First-principles data

wurtzite ZnO with Li on 8.33% of the cation sites and Y on 8.33% of the cation sites, stress-free, one quasi-random Zn40Li4Y4O48 cell by r2SCAN+rVV10 -> density 5.437 g/cm³, effective polar phonon frequency (perpendicular to c) 382 cm-1, effective polar phonon frequency (along c) 312 cm-1
TiSi2 (titanium disilicide) (space group #70), randomly placed Mg atoms on Ti sites, 11.9 per 100 lattice sites, or 36% of the Ti sites by PBEsol -> density 3.64 g/cm³, volume change from the perfect crystal with as many sites (uncertain by 0.5 points or more) 5.4 %
solid Cr(C7H5F3)(C7H5N) (C7H5F3 has SMILES FC(F)(F)c1ccccc1, C7H5N has SMILES N#Cc1ccccc1), molecular crystal, space group P21/c, 4 formula units per primitive cell by rev-vdW-DF2 -> density 1.715 g/cm³, lattice constant along the unique axis 7.739 Å, lowest optical phonon wavenumber at Γ 33 cm-1
HfO2:Se in the polar Pca21 orthorhombic phase, 3.12% anion-site substitution, stress-free, Hf32O62Se2 cell by r2SCAN+rVV10 -> density 10.528 g/cm³, effective polar phonon frequency 289 cm-1
Ca-W co-doped m-HfO2 (P21/c), 6.25 cat% Ca and 6.25 cat% W, stress-free, one quasi-random Hf28Ca2W2O64 cell by r2SCAN+rVV10 -> density 9.778 g/cm³, effective polar phonon frequency 335 cm-1
polar orthorhombic (Pca21) HfO2 with Ba on 3.12% of the cation sites and Ta on 6.25% of the cation sites, stress-free, one quasi-random Hf29Ta2BaO64 cell by r2SCAN+rVV10 -> density 10.385 g/cm³, effective polar phonon frequency 298 cm-1
vacancy-compensated Ga-doped ZrO2 (monoclinic, P21/c) with 12.5% Ga on cation sites and 3.12% vacancies on O sites, clamped to the polar phase's (111) plane at 0% biaxial strain, in its own lowest orientation, one quasi-random Zr28Ga4O62 cell by r2SCAN+rVV10 (remark: the monoclinic phase is strongly distorted) -> density 5.626 g/cm³, effective polar phonon frequency 290 cm-1
Rh (rhodium) (space group #225), randomly placed Mg atoms on Rh sites, 2.9 per 100 lattice sites by PBEsol -> density 12.4 g/cm³, volume change from the perfect crystal with as many sites (uncertain by 0.5 points or more) 0.4 %
amorphous Ti72B18N10, melt-quenched by PBEsol (remark: a learned potential made the glass) -> density 4.71 g/cm³
Ti-substituted Pca2₁ Hf0.75Zr0.25O2, 6.25% of cation sites, stress-free, one quasi-random Hf23Zr7Ti2O64 cell by r2SCAN+rVV10 -> density 9.221 g/cm³, effective polar phonon frequency 300 cm-1
NiSi (nickel monosilicide) (space group #62), randomly placed Ag atoms on Ni sites, 6.2 per 100 lattice sites, or 12% of the Ni sites by PBEsol -> density 6.24 g/cm³, volume change from the perfect crystal with as many sites (uncertain by 0.5 points or more) 4.6 %
solid Ni(C14H14) (C14H14 has SMILES C(=CCc1cc[cH-]c1)Cc1cc[cH-]c1), molecular crystal, space group P21/c, 8 formula units per primitive cell by rev-vdW-DF2 -> density 1.548 g/cm³, lattice constant along the unique axis 14.773 Å
solid Fe(C12H28N2)Cl2 (C12H28N2 has SMILES CN(CCN(C)C(C)(C)C)C(C)(C)C), molecular crystal, space group C2/c, 2 formula units per primitive cell by rev-vdW-DF2 -> density 1.335 g/cm³, lattice constant along the unique axis 7.052 Å